First-principles data

vdW-DF run on HfMoPt8 (space group P-1, no. 2) finished: ΔEf = -0.51 eV/atom